DFT results

Ba5N2SeS (Cm) | DFT-HSE06 | mean first-shell distance at the Ba site: 2.778 angstrom